Computed values

## a-Al2O3 slab with 7.2 surface OH per nm², reaction O-H* + BCl3 → O-BCl2* + HCl, supercell area of 1.11 nm²
optB88-vdW//r2SCAN+rVV10 results
remark: r2SCAN+rVV10 missed its lab check on barriers; a lower path may exist; includes a surface proton's move; one patch of a glass that a learned potential made; other bonds change too; the saddle may be that of another motion; the slab has a lower form
transition-state energy relative to the adsorbed state: 0.68 eV

## freestanding 1T-SnS2 monolayer with one C adatom
dielectric-dependent range-separated hybrid r2SCAN results
remark: depends on the cell's size; the same atoms are lower as another defect; such values missed their lab check
trap level Et − Ev (-/2-): 3.79 eV
trap depth Ec − Et (-/2-): -0.21 eV
(-1/-2) charge transition level relative to the vacuum level: -4.23 eV

## bare W(110), reaction [C2H3O2]* + Hf(OtBu)4 → OtBu* + [C2H3O2]Hf(OtBu)3* (Hf(OtBu)4 = tetrakis(tert-butoxo)hafnium) at a full inhibitor layer of acetic acid (bound by AcOH → C2H3O2* + ½ H2; 7.4 per nm²), 1.48 nm² cell
rev-vdW-DF2//r2SCAN+rVV10 results
remark: not checked against measurements; a surface atom is drawn up, over an unknown barrier; from a constrained structure, not a true saddle
transition-state energy relative to the separated reactants: 7.99 eV
transition-state energy relative to the adsorbed state: 8.61 eV

## amorphous Si3N4 film surface with NH2 and NH site densities of 4.3 and 4.3 nm⁻², respectively, reaction Ru(chd)(CO)3 → Ru(chd)(CO)2* + CO (Ru(chd)(CO)3 = tricarbonyl(1,3-cyclohexadiene)ruthenium) at a full inhibitor layer of acetylacetone (enol) (bound by Hacac + NH2* → C5H7O2* + NH3; 3.4 per nm²), less one molecule per cell,, supercell area of 1.16 nm²
r2SCAN+rVV10 results
remark: not checked against measurements; its edge-sharing tetrahedra may be unusually reactive; one patch of a glass that a learned potential made; the slab has a lower form
reaction energy from the separated reactants to the adsorbed products: 1.62 eV
net reaction energy with reactants and products at infinite separation: 1.53 eV

## O interstitial at the asymmetric Σ33 (-2 -13 5)/(-3 -3 2) grain boundary in bcc Mo (misorientation angle 33.6°), MLFF-screened site, rank 2 out of 90 counting from the most stable, areal solute concentration 0.72 atoms/nm²
LAK + Landauer transport results
remark: the same calculation in r2SCAN missed its lab check on pure metals' clean boundaries
RA_doped − RA_clean: 0.056 fΩ m²
specific resistance: 0.943 fΩ m²
average electron reflection coefficient, incident from the (-2 -13 5) grain: 52.8 %
average electron reflection coefficient, incident from the (-3 -3 2) grain: 52.3 %
specific Landauer conductance (per unit area): 0.5570 ×10¹⁵ S/m²

## a free-standing (11-20) film of 10 cation layers cut from wurtzite (P63mc) ZnO, with 4 H2O taken up on each face per 29 Å² cell
r2SCAN on r2SCAN+rVV10 geometries results
remark: not checked against measurements; some molecules are loosely bound and turn easily; sensitive to the arrangement of H
vacuum-level difference ΔE_vac between the two sides (absolute value): 0.00 eV

## gallium mononitride (GaN), germanium atom occupying a nitrogen lattice site, total spin moment of 2 μB in the +1 charge state and 1 μB in the 0 charge state
HSE06 + one-dimensional multiphonon theory results
remark: from an extrapolated curve; other routes probably dominate; depends on where the coupling is taken; such values missed their lab check badly, and real capture can be far faster
electron trapping cross-section at 300 K, direct multiphonon mechanism, trap charge +1 before capture: 3e-23 cm²
electron trapping cross-section at 150 K, direct multiphonon mechanism, trap charge +1 before capture: 6.8e-24 cm²
electron trapping cross-section at 450 K, direct multiphonon mechanism, trap charge +1 before capture: 2e-22 cm²
Cn (300 K, direct multiphonon capture, defect charge q = +1 before capture): 7.9e-16 cm³/s
Eσ for electron capture near 300 K, initial charge state q = +1: 0.10 eV

## the Σ3 (111)[1-10] symmetric tilt grain boundary in fcc Ir, pulled along its normal at 0 K with the lateral lattice held, 12-site bicrystal 2.7 Å across at its narrowest with boundaries 13 Å apart, 450 eV cutoff
r²SCAN results
remark: not checked against measurements; usually a few % past an instability
ideal tensile strength (maximum normal stress): 47.9 GPa

## wurtzite-type CoO(0001) surface with a bridging OH coverage of 5.7 nm⁻² (model of the native oxide of Co), acetic acid adsorbed, 1.40 nm² supercell, gas pressure 10 Pa
transition-state theory on HSE06-D3(BJ)//r2SCAN+rVV10 results
remark: not checked against measurements
log10(equilibrium coverage) of the molecularly adsorbed species at 250 °C, as a fraction of sites and with reactions neglected: -5.9

## gaseous P, name: phosphorus atom
ωB97M-V//ωB97X-D3(BJ) results
remark: not checked against measurements
AIE: 10.25 eV

## gas-phase dissociation [(TaF5)2]⁺ → TaF5⁺ + TaF5
ωB97M-V//ωB97X-D3(BJ) results
remark: not checked against measurements
D(0 K): 1.55 eV

## elementary step SiHOH* + * → SiOH* + H* on tetragonal WSi2(112) with Si termination
rev-vdW-DF2 results
remark: the barrier may be too low, as DFT didn't follow the whole path
TS Si···H distance (bond cleavage): 1.98 angstrom
magnitude of the TS imaginary frequency with the slab atoms held fixed: 332 cm⁻¹
net charge on the adsorbate at the saddle point (Bader partitioning): -0.19 e
ZPE difference between transition state and initial state: -0.06 eV

## the gas-phase protolysis SnCl4 + HI → SnCl3I + HCl
PW6B95-D3(BJ)//ωB97X-D3(BJ) results
remark: the same calculation in ωB97M-V missed its lab check on activation energies
singlet TS enthalpy relative to isolated reactants (T = 298 K): 65.3 kJ/mol

## H–O bond cleavage in adsorbed OH, leaving H* and O*, on RuAl(100) with Al termination
harmonic transition-state theory on RPBE//rev-vdW-DF2 results
base-10 logarithm of the forward reaction rate constant in s⁻¹ at 200 °C: 3.4
base-10 logarithm of the forward reaction rate constant in s⁻¹ at 300 °C: 5.0
base-10 logarithm of the forward reaction rate constant in s⁻¹ at 400 °C: 6.2
log10 kb (s⁻¹ per site, unit coverages) at 300 °C: 4.7

## the first transition state in the aqueous cleavage of the Zn-O bond of Zn(OH)(H2O)2-OSn(OH)3 (a cluster model of an oxide of In, Ga, Zn or Sn, such as IGZO or ITO) by oxalic acid, 3 further explicit waters, etchant at 1 mol/L, a path on which the metal first binds the new group; at this point: Zn-O forms
ωB97M-V/SMD//B3LYP-D4 results
Wiberg index of the scissile Zn–O bond to the leaving group: 0.17
q_IAO(central Zn): 1.58 e
intrinsic atomic orbital (IAO) charge of the departing oxygen: -0.98 e

## heavily doped Ge (Fd-3m) with Sb substituting for 0.463% of the host atoms (2.0×10²⁰ cm⁻³), periodically repeated neutral dopants, lattice constants fixed at the undoped r2SCAN values, no SOC, L-point conduction band edge
LAK on r2SCAN geometries results
remark: not checked against measurements; the sampled k-points may miss some valleys
Fermi energy measured from the bottom of the conduction band in the dopant-free host with as many added electrons and a uniform neutralizing background: 0.194 eV

## α-quartz silicon(IV) oxide, interstitial vanadium diffusion, path: the lowest for long-range travel along one line, charge +2
GGA-PBEsol results
remark: the supercell may bias an open shell's anisotropy; not checked against measurements
∂Em/∂ε_biax in the (001) plane, tensile strain positive: 0 meV/%
smallest signed change in migration barrier per unit tensile strain over all orientations, uniaxial stress along [100]: -27 meV/%
largest (most positive) strain coefficient of the migration energy among orientations, under uniaxial tension along [100]: 13 meV/%

## one Ir atom on free-standing pristine monolayer h-BN, at 2% biaxial tension
r2SCAN+rVV10 results
remark: this method missed its lab check
E_bind at the most favourable binding site, free-atom reference, positive when bound: 1.19 eV
ΔETS for atom permeation, referenced to the gas-phase atom: 3.20 eV
formation energy at the most stable site, referenced to bulk Ir: 6.40 eV
formation energy of the pass-through transition state, referenced to bulk Ir: 10.78 eV

## BaSb2 (P21/m), r2SCAN structure, axes b < a < c
HSE06 + Boltzmann transport with a constant mean free path results
remark: not checked against measurements; without dispersion, so weakly bound layers or chains may lie too far apart; its Fermi surface is small, so slight doping could change this greatly; this method found a gap on its coarse mesh, which may be false
transverse ordinary magnetoresistance Δρ/ρ0 (three-axis mean, B × mean free path = 100 T·nm): 15 %
transverse ordinary magnetoresistance Δρ/ρ0 (three-axis mean, B × mean free path = 1000 T·nm): 490 %
ordinary (orbital) longitudinal magnetoresistance averaged over three axes at a field–mean-free-path product of 100 T nm: 6.2 %
ordinary (orbital) longitudinal magnetoresistance averaged over three axes at a field–mean-free-path product of 1000 T nm: 38 %

## monoclinic zirconium chloride (ZrCl4) (P2/c, no. 13)
rev-vdW-DF2 results
remark: has imaginary modes
closest Cl–Cl separation: 3.335 angstrom
shortest Cl-Zr interatomic distance: 2.330 angstrom

## vapor-phase Zr(OH) splitting into one zirconium atom and OH
PBE0-D3(BJ)//ωB97X-D3(BJ) results
remark: not checked against measurements; an atom's spin-orbit lowering may be too small
bond strength (BDE, 0 K): 5.15 eV

## Co (P63/mmc), interstitial F at the basal ⟨a⟩ edge dislocation, Burgers vector 1/3⟨11-20⟩, line along ⟨1-100⟩, glide plane (0001), one defect per 8.7 Å of line
r2SCAN on RPBE geometries results
remark: this method missed its lab check in other metals; this method wrongly puts fcc cobalt below hcp
segregation energy to the dislocation, sign chosen so that positive means attraction: 0.63 eV

## amorphous mixed oxide of indium, gallium and zinc in the atomic proportions 1:2:1, O atom (bonded to 2 In, 1 Ga and 1 Zn; 2.85 Å from the defect) at interstitial H (charge -1; as H on metal; nearest metals Zn at 1.6 Å, In at 2.2 Å, Ga at 2.2 Å, Ga at 3.3 Å and Zn at 3.6 Å)
LAK on r2SCAN geometries results
remark: such values missed their lab check; a learned potential made the glass; usually not the lowest form at this charge; includes a lasting rearrangement of the glass; the sign means little, as η is near 1
oxygen-17 quadrupolar coupling C_Q: 2.42 MHz

## Cu2O(100) with a bridging OH density of 5.6 nm⁻², as a model of the native oxide on Cu, reaction HfCl4 → HfCl3* + Cl* at a full inhibitor layer of (dimethylamino)trimethylsilane (bound by SiMe3(NMe2) + H* → SiC3H9* + C2H7N; 2.8 per nm²), supercell area of 1.43 nm²
HSE06-D3(BJ)//r2SCAN+rVV10 results
remark: not checked against measurements; a product has no bond to the surface, and might desorb; a surface atom is drawn up, over an unknown barrier
reaction energy from the separated reactants to the adsorbed products: -1.25 eV